DFT results

Crystal & Symmetry & Functional & Result \\
\hline
GaCu2Ca & No. 194 & r²SCAN & reflectance at 450 nm 51 %; reflectance at 550 nm 50 %; reflectance at 633 nm 70 %; reflectance at 650 nm 74 % \\
Ba3Sr7Ga4 & C2/m & r²SCAN & modulus of rigidity (G) 6.8 GPa; elastic modulus 18.1 GPa; Poisson ratio 0.34; density 3.76 g/cm³; B 18.1 GPa; universal anisotropy index A^U 1.8 \\
LaCsTe3O8 & No. 2 & r²SCAN & energy above the hull (EAH) 0.0 meV per atom; atomisation energy per atom 4.43 eV atom⁻¹; density 5.40 g/cm³; formation enthalpy with spin-orbit coupling -1.795 eV atom⁻¹ \\
RuNiNb6 & No. 139 & r²SCAN & average QTAIM charge of Nb 0.36 e; average QTAIM charge of Ni -0.80 e; average QTAIM charge of Ru -1.37 e \\